DFT results

## As2CaCd2 (P-3m1)
r2SCAN+rVV10 results
effective hole mass mh* along the direction of largest mass: 0.59 m0
energy separation between the highest and second-highest valence bands at the VBM k-point: 0.00 eV
minimum CB to CB+1 separation ΔE_min around the CBM: 0.31 eV
minimum energy spacing between the highest and second-highest valence bands near the band edge: 0.00 eV
energy separation between the CBM and the opposite-spin conduction band edge: 0.00 eV
magnitude of the exchange splitting of the valence band edge: 0.00 eV